Formula, Symmetry, Case, Theory, Result
TlSe-type indium monotelluride, -, +3% shear strain between [100] and [001], DFT-PBE, energy difference ΔE with respect to the unstrained lattice 1.127 meV atom⁻¹; shear stress τ 0.357 GPa
trigonal VTiBa2S6, P-3m1, -0.75% uniaxial strain along [11-20], PET-OMAD-S (machine-learned potential), energy difference ΔE with respect to the unstrained lattice 0.249 meV atom⁻¹; uniaxial tensile stress (negative in compression) -0.523 GPa
CrFe3O6, R3, -2% biaxial strain in the (0001) plane, PET-OMat-S (machine-learned potential), energy difference ΔE with respect to the unstrained lattice 9.142 meV atom⁻¹; mean biaxial stress (tension positive) -6.988 GPa
monoclinic ordered Hg0.375Zn0.625S, Pm, +2% uniaxial strain along [010], PET-OMAD-S (machine-learned potential), energy difference ΔE with respect to the unstrained lattice 1.691 meV atom⁻¹; uniaxial tensile stress (negative in compression) 1.265 GPa
monoclinic SnGe2Te3, Cm, -2% biaxial strain in the (100) plane, DFT-PBE, energy difference ΔE with respect to the unstrained lattice 7.610 meV atom⁻¹; mean biaxial stress (tension positive) -2.057 GPa
hexagonal Ga3NO3, P6_3/m, -0.5% biaxial strain in the (0001) plane, DFT-PBEsol, energy difference ΔE with respect to the unstrained lattice 0.652 meV atom⁻¹; mean biaxial stress (tension positive) -1.392 GPa
monoclinic Ni2PI, Cm, +1.2% biaxial strain in the (001) plane, PET-MAD-S 1.6 (machine-learned potential), energy difference ΔE with respect to the unstrained lattice 3.235 meV atom⁻¹; mean biaxial stress (tension positive) 2.426 GPa
rock-salt sodium hydride, -, +2.4% uniaxial strain along [001], PET-OMat-S (machine-learned potential), energy difference ΔE with respect to the unstrained lattice 0.964 meV atom⁻¹; uniaxial tensile stress (negative in compression) 0.896 GPa